Calculated properties

Rh(PF3)4* fragmentation step giving Rh(PF3)3* + PF3* on a RhAl(110) slab with an Al/Rh mixed termination by harmonic transition-state theory on RPBE//rev-vdW-DF2 (remark: the saddle has no imaginary mode on a rigid slab) -> log10(kf/s⁻¹) at 200 °C 12.7, log10(kf/s⁻¹) at 300 °C 12.5, log10(kf/s⁻¹) at 400 °C 12.4, lg(k_rev/s⁻¹) at 300 °C, site-normalised, unit coverages -7.8
clean GaAs(001)-c(4×4)β, reaction As2(g) → As2* (adsorption of a growth species), 1.28 nm² cell by HSE06-D3(BJ)//r²SCAN+rVV10 (remark: not checked against measurements; a bond of the slab itself opens; includes a rearrangement of the surface) -> energy of the adsorbed system relative to the separated surface and adsorbate -1.54 eV
InAs (F-43m) with Sn on 3.12% of the In sites (5.6×10²⁰ cm⁻³), periodic array of neutral dopants, at the undoped r2SCAN+rVV10 lattice, no spin-orbit coupling by LAK on r²SCAN geometries (remark: the same calculation in HSE06 missed its lab check) -> computed Eg(charged) − Eg(neutral) for the undoped host with as many extra electrons in jellium -0.007 eV
vacuum-separated HfO2 (001) slab containing 2 cation planes and constructed from the non-centrosymmetric orthorhombic structure (space group Pca2_1), polar axis c, bare, faces named by its polarization as cut by HSE06 on r²SCAN+rVV10 geometries (remark: not checked against measurements; the film left that phase as it relaxed, and what it became depends on the search) -> surface excess energy per unit area relative to the parent crystal, averaged over both sides 1.249 J/m², total energy relative to the bulk m-phase (P21/c) 1093.7 meV per cation, vacuum level offset ΔE_vac (positive polar face minus negative polar face) 0.00 eV